DFT results

Within PBEsol ΔSCF on r²SCAN+rVV10 geometries, an S atom (bonded to 3 F, and to O of the surface) of intact adsorbed SF4 on HfO2(-111) (monoclinic, hydroxylated, 2.3 terminal OH nm⁻² + 2.3 bridging OH nm⁻²) (coverage 0.76 per nm²) (remark: not checked against measurements; partly dissociated, with a bond stretched by over 18%; at best metastable, as a reacted form is lower; less sure, as electrons probably drifted into a level that the hole pulls down) is found to have a shift in S 2p3/2 core ionisation energy relative to sulfur attached to 4 F in SF4 gas of -2.25 eV. Within rev-vdW-DF2//r²SCAN+rVV10, the etch step *Ga + *NH2 + HF(g) → *Ga-F + NH3(g) (HF turning NH2 into NH3; once the site has reacted with 1 HF) on NH2- and H-covered (10-10) face of GaN (one NH2 on each topmost gallium, one H on each topmost nitrogen) (0.99 nm² cell) (remark: not checked against measurements; a better way to the gas may need less) is found to have a desorption energy of the gas-phase product of 0.15 eV. An ordered monolayer of the thiol C11H22S (R-SH → RS* + ½ H2, R = undec-10-enyl) on clean Ir(111) (5.24 molecules per nm², 1 per cell) was studied in rev-vdW-DF2 (remark: this kind of calculation missed its lab check; such changes were mostly too negative), where its work function shift ΔΦ on coating equals -1.93 eV. Within RPBE//rev-vdW-DF2, the reaction Ti(N(CH3)2)2Cl2* + H* → Ti(N(CH3)2)2Cl* + HCl* on Si-terminated C49-TiSi2(021) (axes a < c < b) is found to have a barrier height from the separately adsorbed reactants of 1.46 eV.